Computed values

## monoclinic VNb2TaP4 (Cm)
SevenNet-l3i5 (machine-learned potential) results
incompressibility: 195 GPa

## trigonal Al2NP (P3m1)
DFT (PBE) results
incompressibility: 111 GPa